Calculated properties

HSE06//r²SCAN+rVV10 predicts that the reaction HCl(g) → HCl(surface, split or whole) on hydroxylated m-HfO₂(1̄11) (2.3 nm⁻² terminal OH, 2.3 nm⁻² bridging OH) with 1.5 nm⁻² adsorbed HCl (A = 1.31 nm² per surface cell) (remark: not checked against measurements) has a mean ΔE_rxn from zero up to this coverage of -1.63 eV and an average ΔE of reaction over the coverage range from 0.8 per nm² to the present coverage of -1.58 eV. HSE06 gives interstitial H near the interface of SiO₂ on Si₀.₇₅Ge₀.₂₅(001) strained to Si (8.3 Å from interface 1 on the Si₀.₇₅Ge₀.₂₅ side, q = +1: bonded to 1 Ge and 1 Si, q = -1: bonded to 1 Si) (remark: one site in one model; a metastable level; this method missed its lab check) an E_t − E_v (+1/0), Si₀.₇₅Ge₀.₂₅ of 0.66 eV, an E_CBM(Si₀.₇₅Ge₀.₂₅) − ε(+1/0) of 0.25 eV, a +1/0 CTL referenced to the VBM of amorphous SiO₂ of 4.38 eV, an E_C − E_t (+1/0, a-SiO₂) of 3.10 eV, an E_t − E_v (0/-1), Si₀.₇₅Ge₀.₂₅ of 0.25 eV and an E_CBM(Si₀.₇₅Ge₀.₂₅) − ε(0/-1) of 0.66 eV.